{"compound": "β-gallium oxide", "space_group": "C2/m", "system": "complex formed by a Zn dopant on a Ga site and a H interstitial, charge +1, spin 1/2, on the Ga site with 4 O at a mean 1.84 Å, about C1 symmetry, nucleus: Ga with 6 O at 1.92 to 2.06 Å, 2.04 Å from the atom with the most spin", "method": "r2SCAN on HSE06 geometries", "remark": "the sign means little, as η is near 1", "CQ(⁶⁹Ga) [MHz]": 10.7}
{"compound": "(001) face of silicon (2×1 structure, rest of the surface covered with H)", "system": "band of the Si-Si stretch of SiH3 bonded to Si (mixed with the motion of the slab's own bonds; one mode per cell) at the reacting site after the step SiH3Cl(g) → SiH3* + Cl* (at the two atoms of one dimer (bare Si and bare Si)), slab model with a cell area of 2.4 nm²", "method": "PBEsol", "remark": "the product may have lower forms", "ω_harm [1/cm]": 462}
{"compound": "N at a subsurface interstitial site of Si-terminated NiSi₂(111)", "system": "3 N adatoms per cell (5.9 nm⁻²), the most weakly bound one moved to its preferred site between 2.58 and 5.16 Å deep while the rest remain adsorbed", "method": "rev-vdW-DF2", "remark": "the layer reconstructs the surface, and other reconstructions may be lower; a whole plane shifted sideways, so it may depend on the slab's size", "N vibrational frequency (lowest of three modes, frozen lattice) [1/cm]": 409, "middle of the three vibrational frequencies of N (host atoms fixed) [1/cm]": 610, "N vib. freq. (fixed host, max. of 3 modes) [1/cm]": 732}
{"compound": "S-decorated Σ9 (114)[1-10] symmetric tilt grain boundary in fcc Rh", "system": "substitutional at Rh site, 3.26 solute atoms/nm²", "method": "PBEsol + Landauer transport", "remark": "the same calculation in r2SCAN missed its lab check on pure metals' clean boundaries; the solute changed the boundary's structure; may not be converged", "increase in resistance-area product over the clean boundary [fΩ m²]": 0.126, "resistance–area product (RA) [fΩ m²]": 0.545, "average reflection probability R [%]": 56.2, "area-normalized Landauer conductance [×10¹⁵ S/m²]": 1.031}
{"compound": "alpha-Al2O3", "space_group": "R-3c", "system": "Ge on Al's site next to La on Al's site, in its lowest form at each charge", "method": "DD-r2SCAN", "remark": "the supercell may bias an open shell's anisotropy; not checked against measurements", "lowest principal value of the elastic dipole tensor for q = +2, EF = E_VBM (positive = expansive) [eV]": 30.3, "intermediate principal value of the force dipole tensor (elastic dipole, positive for dilation of the crystal) in the +2 charge state, EF at the valence band top [eV]": 35.3, "maximum eigenvalue of the elastic dipole tensor Pij for q = +2 and EF = E_VBM (positive = expansive) [eV]": 39.1}
{"compound": "uncoated rutile-phase GeO₂(110)", "system": "ordered monolayer of the amine C4H11N (R-NH2 → RNH2*, R = butyl), packing density 3.74 molecules/nm², 2 per supercell", "method": "optB88-vdW on rev-vdW-DF2 geometries", "remark": "this kind of calculation missed its lab check; sensitive to the slab's thickness; such changes were mostly too negative", "change in work function after coating, taken as the vacuum-level step with band bending neglected [eV]": -3.25}
{"compound": "aqueous-phase reaction of HF₂⁻ with Ge(OH)F₂-GeH₃ (Ge cluster model) that breaks the Ge-Ge bond", "system": "3 extra explicit H2O, [etchant] = 1 M, associative pathway", "method": "LC-ωPBE-D3(BJ)/SMD//B3LYP-D4", "remark": "this method missed its lab check; the change with temperature is unreliable; B3LYP-D4 and ωB97M-V disagree, so the saddle may be misplaced; ωB97M-V's barriers for Ge and SiGe are far above those from measured etch rates", "log10 of the per-bond transition state theory rate in s⁻¹ at 80 °C in 1 M etchant": -12.3}
{"compound": "α-quartz silica", "system": "Re dopant on a Si site, q = 0, S = 1/2, approximately C2 symmetry", "method": "r2SCAN on HSE06 geometries", "total spin population on the O atoms [electrons]": 0.25, "total spin population on the Re atoms [electrons]": 0.72, "total spin population on the Si atoms [electrons]": 0.02}
{"compound": "zinc oxide", "system": "K dopant on a Zn site, charge 0, spin 1/2, about Cs symmetry, nucleus: Zn with 4 O at 1.96 to 1.99 Å, 3.34 Å from the atom with the most spin, mean of 2 alike", "method": "DD-PBE0 on HSE06 geometries", "remark": "the sign means little, as η is near 1", "quadrupole coupling constant of ⁶⁷Zn [MHz]": 4.41}
{"compound": "an O vacancy near the interface of SiO2 on Si(001) (model 3)", "system": "4.2 Å into the amorphous SiO2 from interface 1, at a site bonded to 2 Si", "method": "HISS", "remark": "one site in one model; the same calculation in HSE06 missed its lab check", "effective Hubbard correlation energy U of the defect at charge +1 [eV]": -2.13}
{"compound": "β-Si3N4(0001) with 6.0 NH2 and 6.0 NH per nm²", "system": "etch step (*N)SnF3 + HF(g) → *NH + SnF4(g) (HF breaking the last Sn-N back bond; once the site has reacted with 2 HF; Sn in place of the reacting Si atom; the site also has a dative bond to *NH; the site also has a dative bond to *NH2), 1.50 nm² cell", "method": "transition-state theory on rev-vdW-DF2//r2SCAN+rVV10", "remark": "r2SCAN+rVV10 missed its lab check on barriers; the products lie above the transition state", "log10 k (k in s⁻¹, reaction from the adsorbed state, 25 °C)": -8.8, "log10 k (k in s⁻¹, reaction from the adsorbed state, 250 °C)": 0.4, "log10 k (k in s⁻¹, reaction from the adsorbed state, 600 °C)": 5.3}
{"compound": "H interstitial near the amorphous Y₂O₃/amorphous SiO₂ interface", "system": "2.0 Å inside a-SiO₂ from interface 1, coordinated by 1 O (q = +1) or 1 Si (q = -1)", "method": "HSE06", "remark": "one site in one model", "total spin magnetization in charge state +1 [Bohr magnetons]": 0.00, "length of the shortest bond formed by the H atom, with O, charge state +1 [Å]": 0.975, "IAO atomic charge of H for the defect in charge state +1 [e]": 0.40}
{"compound": "amorphous indium-gallium oxide (1:2 In:Ga)", "system": "O atom (bonded to 2 In and 1 Ga; 3.40 Å from the defect) at interstitial H (charge +1; as a hydroxyl; nearest metals Ga at 2.4 Å, Ga at 2.5 Å, In at 3.0 Å, Ga at 3.2 Å and Ga at 3.3 Å)", "method": "r²SCAN", "remark": "not checked against measurements; a learned potential made the glass; includes a lasting rearrangement of the glass; without the cell's charged background, about 0.2 eV higher per unit of positive charge; with the core hole its sign may differ", "initial-state O 1s core-level shift (CLS) from the mean O binding energy in the defect-free film [eV]": -0.37, "initial-state O 1s core-level shift (CLS) from the same atom's binding energy in the pristine structure [eV]": 0.10}
{"compound": "zinc-blende BP", "space_group": "F-43m", "system": "Cr on B's site, charge -1", "method": "r²SCAN", "Cr displacement from the ideal lattice site [Å]": 0.01}
{"compound": "p(2×1)-O/W(110) (0.5 ML, threefold hollow)", "system": "N atom (in C6H14N; bonded to 2 C, and to 2 W of the surface) of the adsorbed product of the step SiH3(NiPr2) → SiH3* + NiPr2*, coverage 0.88 × 10¹⁴ cm⁻²", "method": "RPBE ΔSCF on r2SCAN+rVV10 geometries", "remark": "its lab check passed, but had no case like this; the product may have lower forms", "N 1s core-level binding energy (CLBE, Fermi-level reference, aligned to one measured peak) [eV]": 398.01}
{"compound": "monoclinic HfO2", "space_group": "P21/c", "system": "Zr on Hf's site next to interstitial N, charge +2, spin 1/2, about C1 symmetry, nucleus: Zr with 7 O at 2.07 to 2.29 Å and 1 N at 2.40 Å, part of the defect, 2.4 Å from the atom with the most spin", "method": "PBEsol on HSE06 geometries", "remark": "the isotropic part is numerically unsure by about 3 MHz; the isotropic part lacks core polarization", "a_iso(⁹¹Zr) [MHz]": 4.57}
{"compound": "H-terminated Ge(100)-(2×1) (one H per dimer atom)", "system": "etch step (*Ge)2(*GeH)GeH + NF2(g) → (*Ge)2(*GeH)Ge• + NHF2(g) (NF2• taking H), lateral cell size: 1.28 nm²", "method": "HSE06-D3(BJ)//r2SCAN+rVV10", "remark": "this method missed its lab check on barriers; semilocal DFT tends to lower or remove radicals' barriers", "barrier height ΔE‡ above the adsorbed pre-reaction complex [eV]": 0.37, "transition-state energy minus the sum of the isolated reactant energies [eV]": 0.25, "reverse barrier from the adsorbed products [eV]": 0.64, "effective barrier (largest energy rise from an earlier to a later state along the pathway, including desorption) [eV]": 0.37}
{"compound": "uncovered monoclinic WO₃(001)", "system": "reaction TiCl4 → TiCl3* + Cl* (dissociative adsorption), 1.08 nm² simulation cell", "method": "RPBE//r2SCAN+rVV10", "remark": "r2SCAN+rVV10 missed its lab check on barriers", "ΔE‡ (from the adsorbed state) [eV]": 0.38, "ΔE‡ measured from the infinitely separated reactants [eV]": 0.97, "Ea,rev [eV]": -0.05, "effective energy barrier (largest climb from any state to any later state on the path) [eV]": 1.02}
{"compound": "HfSiO4", "space_group": "I41/amd", "system": "Ba on Si's site, in the growth that favours it most, with chemical potentials relative to the elements of -5.95 eV for Ba and -7.1 eV for Si", "method": "r2SCAN with HSE06 band edges + a polaron self-interaction correction", "remark": "not converged with the cell's size; not checked against measurements", "formation energy (charge -1, Fermi level at VBM) [eV]": 11.63}
{"compound": "amorphous InGaZnO₄ surface model (OH coverage = 6.9 nm⁻²)", "system": "band of the Ga-O stretch of OH bonded to Ga and Hf (mixed with the Hf-O stretch of OH bonded to Ga and Hf; one mode per cell) at the reacting site after the step O-HfCl3* + H2O → O-HfCl2(OH)* + HCl (earlier: HfCl4 binds at O-H and loses Cl as HCl), slab model with a cell area of 1.2 nm²", "method": "PBEsol", "remark": "such values missed their lab check in r2SCAN+rVV10; one small patch, and a learned potential made the glass; other bonds also changed, which the equation doesn't show; the product may have lower forms; less sure, as it couples to atoms that were held", "ω_harm [1/cm]": 454}
{"compound": "Ti5Si3", "space_group": "P63/mcm", "system": "Cr migration by the vacancy mechanism, on Ti's site, paired with a vacancy of Ti", "method": "r²SCAN", "remark": "this method missed its lab check", "activation energy for diffusion with a frozen-in vacancy concentration [eV]": 3.08}
{"compound": "4H-silicon carbide", "system": "complex formed by a Cl dopant on a C site and a Si vacancy, ground-state structure at each charge state q", "method": "HSE06", "remark": "the spin is unsure; not checked against measurements", "relaxation volume (charge state +1, electron reservoir at the VBM) [Å3]": 7.5, "trace of the relaxation volume tensor for q = +1, EF at the CBM [Å3]": 7.9, "slope of defect formation energy vs. (001) biaxial tensile strain, charge state +1, Fermi level at VBM [meV/%]": -224, "dE_f/dε for uniaxial stress ∥ [100] (ε > 0 in tension, q = +1, EF = E_VBM, min. over orientations) [meV/%]": -103, "upper limit over orientations of the formation energy vs. tensile strain slope, uniaxial stress along [100], charge +1, Fermi energy at the valence band edge [meV/%]": -81}
{"compound": "an O vacancy with added N near the interface of amorphous SiO2 on amorphous InGaZnO4", "system": "6.3 Å into the amorphous InGaZnO4 from interface 2", "method": "HSE06", "remark": "one site in one model", "total spin magnetization in charge state +2 [Bohr magnetons]": 1, "length of the shortest bond formed by the N atom, with O, charge state +2 [Å]": 1.348, "IAO atomic charge of N for the defect in charge state +2 [e]": -0.49, "peak single-atom spin from Hirshfeld population analysis, on N, in the +2 charge state [Bohr magnetons]": 0.60}
{"compound": "SiO₂/4H-SiC(1-100)", "system": "C vacancy (charge -2; 3.7 Å into the 4H-SiC from the interface; nearest its centre are Si at 1.3 Å, Si at 1.8 Å and Si at 1.9 Å) in a stack", "method": "PBEsol on HSE06 geometries", "remark": "atoms' shifts narrowly missed their lab check; one small model of the interface", "initial-state ΔBE(C 1s) due to the defect (single atom, 3rd highest ΔBE of 3 site types 3.1 Å from defect center) [eV]": -1.09, "defect-induced ΔEB(C 1s) (initial state, one atom 3.1 Å from the defect center, 2nd highest of 3 distinct values there) [eV]": -0.95, "defect-induced initial-state C 1s binding-energy shift for one atom 3.1 Å from the defect center (highest value among 3 site types at that distance) [eV]": -0.70, "defect-induced initial-state Si 2p core-level shift for one atom 3.2 Å from the defect center [eV]": -0.94, "initial-state contribution to the defect-induced C 1s binding-energy shift ΔEB, averaged over 4 atoms 3.2 Å from the defect center (algebraically lower of 2 distinct shifts at that distance) [eV]": -0.97, "defect-induced C 1s XPS binding energy shift in the initial-state approximation for the one atom of the higher-valued of 2 types located 3.2 Å from the center of the defect [eV]": -0.90}